Q: What does r2SCAN+rVV10//rev-vdW-DF2 give for the reaction Ni(dmap)2* → Ni(CH3N(CH3)CH2C(CH3)O)(dmap)* + H* on Al/Ni-terminated NiAl(110) precovered with 4.9 Al(CH3) per nm² (1.64 nm² cell, dmap: 1-dimethylamino-2-propoxide) (remark: the same calculation in rev-vdW-DF2 missed its lab check on clean surfaces' barriers; close to its periodic image, so may depend on the cell's size; the barrier may be too high, as the path starts above the reactants' lowest state)?
A: The E<sub>a</sub> of the reverse step, with the products adsorbed apart as the reference is 0.86 eV.